{"formula": "α-SiO2 (quartz) (10-10) with 7.6 vicinal Si–OH per nm²", "case": "etch step (*O)3SiF + HF(g) → (*O)2SiF2 + *OH (HF breaking the Si-O back bond), 1.31 nm² surface cell", "xc": "transition-state theory on HSE06-D3(BJ)//r2SCAN+rVV10 with a ωB97M-V cluster correction", "remark": "r2SCAN+rVV10 missed its lab check on barriers; a lower path may exist", "log10 of the reaction rate per free site in s⁻¹ from the gas phase at 1 Torr and 250 °C": -10.0, "log10 of the reaction rate per free site in s⁻¹ from the gas phase at 1 Torr and 600 °C": -5.1, "decadic logarithm of the barrier-crossing rate constant in s⁻¹ from the adsorbed state at 25 °C": -19.1, "decadic logarithm of the barrier-crossing rate constant in s⁻¹ from the adsorbed state at 250 °C": -5.6, "decadic logarithm of the barrier-crossing rate constant in s⁻¹ from the adsorbed state at 600 °C": 1.5}
{"formula": "Ge(100)-(2×1), with one OH and one H on each dimer, and every OH on the same side of the row", "case": "reaction O-H* + SiH2Cl2 → O-SiH2Cl* + HCl (first ligand exchange), 1.28 nm² cell", "xc": "transition-state theory on r2SCAN+rVV10", "remark": "this method missed its lab check on barriers", "log10 of the reaction rate per free site in s⁻¹ from the gas at 1 Torr and 100 °C": 3.8, "log10 of the reaction rate per free site in s⁻¹ from the gas at 1 Torr and 200 °C": 3.1, "log10 of the reaction rate per free site in s⁻¹ from the gas at 1 Torr and 300 °C": 2.7, "log10 of the reaction rate per free site in s⁻¹ from the gas at 1 Torr and 400 °C": 2.4, "log k (base 10, s⁻¹) referenced to the adsorbed state, T = 100 °C": 9.6, "log k (base 10, s⁻¹) referenced to the adsorbed state, T = 200 °C": 10.2}